{"formula": "CrPS₃Te", "sg": "C2/m, #12", "case": "2D sheet, 2 layers", "xc": "mTASK", "remark": "doubtful", "hole mass (harmonic mean over directions) [m_e]": 1.324}
{"formula": "TiSn₂PtS₈", "sg": "P2/m, #10", "xc": "r2SCAN+D3(BJ)", "density of states within about 0.4 eV of the Fermi level [states/eV per atom]": 0.159}